crystal; symmetry; case; theory; remark; isotropic ⁶⁹Ga hyperfine coupling a [MHz]; axial ⁶⁹Ga hyperfine coupling b (A∥ = a + 2b) [MHz]
wurtzite GaN; P63mc; B on Ga's site next to Mn on Ga's site, charge +2, spin 1, about Cs symmetry, nucleus: Ga with 4 N at 1.93 to 2.01 Å, 3.18 Å from the atom with the most spin, mean of 2 alike; HSE06 hybrid DFT; the isotropic part lacks core polarization; 28.7; 2.15